First-principles data

r2SCAN meta-GGA run on Al6OsReU4 [P-3m1] (remark: doubtful) finished: cell volume per atom = 18.8 Å3/atom
DFT (PBEsol) run on TiSnAuAgTe4 [C2] finished: cell volume per atom = 32.1 Å3/atom
r2SCAN meta-GGA run on InMg2Ca8 [Imm2] finished: cell volume per atom = 36.1 Å3/atom
EAM (force field) run on Ag7Co [Fmmm] finished: cell volume per atom = 16.4 Å3/atom
PET-OMat-S (machine-learned potential) run on Fe2YLaCSi2 [Cm] finished: cell volume per atom = 16.5 Å3/atom
EAM (force field) run on Al4Cu5 [I4/mmm] finished: cell volume per atom = 12.6 Å3/atom
HSE06 hybrid DFT run on Ag2SrSiTe3Se [P1] finished: cell volume per atom = 30.1 Å3/atom
DFT (PBEsol) run on Ni3MnSc2 [P63/mmc] finished: cell volume per atom = 13.6 Å3/atom
DFT (PBEsol) run on Zn2KRbP2 [P-3m1] finished: cell volume per atom = 24.6 Å3/atom
PET-OMat-S (machine-learned potential) run on Co2Y2Mg3 [Cmmm] finished: cell volume per atom = 21.7 Å3/atom
DFT (PBEsol) run on GaAlNb6 [Pm-3] finished: cell volume per atom = 16.9 Å3/atom
r2SCAN meta-GGA run on Pb4AgAuNi2 [P2/m] finished: cell volume per atom = 21.7 Å3/atom
r2SCAN meta-GGA run on RuFe5Ti3Si3 [Imm2] finished: cell volume per atom = 11.6 Å3/atom
SevenNet-0 (machine-learned potential) run on Zn3Hg2S3Te2 [Cm] finished: cell volume per atom = 26.3 Å3/atom
DFT (PBEsol) run on Co8Ni2Pt [C2/m] finished: cell volume per atom = 10.9 Å3/atom
DFT (PBEsol) run on GaAl2N2P [Cm] finished: cell volume per atom = 13.6 Å3/atom
DFT (PBEsol) run on W3V4 [C2/m] finished: cell volume per atom = 14.1 Å3/atom
r2SCAN meta-GGA run on AuIrTi [C2/m] finished: cell volume per atom = 15.8 Å3/atom
r2SCAN+SOC run on Ga2Cu2Y [P4/nmm] finished: cell volume per atom = 16.8 Å3/atom
DFT (PBEsol) run on V2GaC [P63/mmc] finished: cell volume per atom = 11.6 Å3/atom
DFT (PBEsol) run on GaZnAg2Sc4 [R-3m] finished: cell volume per atom = 18.8 Å3/atom
PET-MAD-S 1.6 (machine-learned potential) run on Sr3BaPo4 [Pm-3m] finished: cell volume per atom = 41.3 Å3/atom
r2SCAN meta-GGA run on BaNiZnGe2 [F222] finished: cell volume per atom = 20.5 Å3/atom
r2SCAN+rVV10+SOC run on ZnRhSr [P4/nmm] finished: cell volume per atom = 23.1 Å3/atom